First-principles data

Formula	Space group	System	Theory	Eg(G0W0) − Eg(HSE06) [eV]
SrOsF8	P-42m, #111	start: HSE06	derived from G₀W₀@HSE06	1.94
LiTlTeCl6	P312, #149	start: HSE06	derived from G₀W₀@HSE06	1.20
Cs2PbO2	P-1, #2	-	derived from G₀W₀@HSE06	0.98
Cs2PbO3	Cmcm, #63	-	derived from G₀W₀@HSE06	0.89
CsRb2KS4	C2, #5	-	derived from G₀W₀@HSE06	1.48
BaZnPH	P4/nmm	-	derived from G₀W₀@HSE06	0.41
RbCaAs	P4/nmm, #129	start: HSE06	derived from G₀W₀@HSE06	0.61
K3ZnP2H	Cm, #8	start: HSE06	derived from G₀W₀@HSE06	0.93
Tl2TeBr2Cl4	I4/m, #87	-	derived from G₀W₀@HSE06	0.87
Ta4O7Cl5	Pmmm, #47	start: HSE06	derived from G₀W₀@HSE06	1.14
CsBaPoF	P4/nmm, #129	start: HSE06	derived from G₀W₀@HSE06	0.83
BaBiF6	C2, #5	-	derived from G₀W₀@HSE06	1.83